Task: estimate the DFT (r2SCAN) result for cubic HfFe$_{4}$P$_{12}$ (#204).
Answer: bulk modulus B 172 GPa

Task: estimate the DFT (r2SCAN) result for cubic Ba$_{3}$Au$_{2}$Al$_{2}$O$_{5}$ (#199).
Answer: bulk modulus B 77 GPa

Q: What does r2SCAN+U give for triclinic AlTiBO$_{5}$ (#2)?
A: The bulk modulus B is 174 GPa.

Task: estimate the r2SCAN+rVV10 result for InAlP2 (P-42c).
Answer: bulk modulus B 81 GPa